Calculated properties

r2SCAN+rVV10 run on Be2PN3 (space group Cmc2_1) finished: shear modulus = 195 GPa, tensile modulus = 459 GPa
r2SCAN run on MoTl2Cl6 (space group I4/mmm) finished: shear modulus = 8 GPa, tensile modulus = 22 GPa
r2SCAN run on NbScN2 (space group R-3m) finished: shear modulus = 164 GPa, tensile modulus = 409 GPa
r2SCAN run on rock-salt ZrC (space group Fm-3m) finished: shear modulus = 172 GPa, tensile modulus = 413 GPa; vs measured: shear modulus = 178 GPa (B1, 300 K), Young's modulus = 400 GPa (B1)
r2SCAN+U run on CoSm2BaO5 (space group Immm) finished: shear modulus = 64 GPa, tensile modulus = 165 GPa
r2SCAN run on Rh3ZrGe2 (space group P2_1/m) finished: shear modulus = 66 GPa, tensile modulus = 179 GPa
r2SCAN run on SrSn3S4 (space group Pm) finished: shear modulus = 22 GPa, tensile modulus = 55 GPa
r2SCAN run on MgPbO3 (space group R3c) finished: shear modulus = 73 GPa, tensile modulus = 186 GPa
r2SCAN run on NaCl-type ThP finished: shear modulus = 58 GPa, tensile modulus = 150 GPa
r2SCAN run on pyrite-type PdN2 (space group Pa-3) finished: shear modulus = 41 GPa, tensile modulus = 103 GPa
r2SCAN run on NiLaSb (space group F-43m) finished: shear modulus = 37 GPa, tensile modulus = 96 GPa
r2SCAN run on MnRh2O4 (space group Fd-3m) finished: shear modulus = 51 GPa, tensile modulus = 141 GPa
r2SCAN run on BaSr2As2O8 (space group R-3m) finished: shear modulus = 42 GPa, tensile modulus = 108 GPa
r2SCAN+rVV10 run on K2CsSb (space group Fm-3m) finished: shear modulus = 11 GPa, tensile modulus = 27 GPa
r2SCAN+U run on antipovite (Cu5O10P2) finished: shear modulus = 44 GPa, tensile modulus = 111 GPa
r2SCAN+rVV10 run on Pt2Sc7Te2 (space group Imm2) finished: shear modulus = 39 GPa, tensile modulus = 101 GPa
r2SCAN+rVV10 run on Zn2CdO3 (space group Imm2) finished: shear modulus = 29 GPa, tensile modulus = 80 GPa
r2SCAN+rVV10 run on double perovskite Ca3TeO6 finished: shear modulus = 70 GPa, tensile modulus = 179 GPa
r2SCAN+U run on Co2SrF6 (space group P-31m) finished: shear modulus = 26 GPa, tensile modulus = 69 GPa
r2SCAN run on InBiSeS2 (space group Pnma) finished: shear modulus = 14 GPa, tensile modulus = 36 GPa
r2SCAN run on MnCu5 (space group C2/m) finished: shear modulus = 57 GPa, tensile modulus = 150 GPa
r2SCAN run on Al2SrS4 (space group Fddd) finished: shear modulus = 26 GPa, tensile modulus = 65 GPa
r2SCAN run on BeTa4B3 (space group Pmm2) finished: shear modulus = 213 GPa, tensile modulus = 509 GPa
r2SCAN run on MgSrF4 (space group C2/c) finished: shear modulus = 36 GPa, tensile modulus = 93 GPa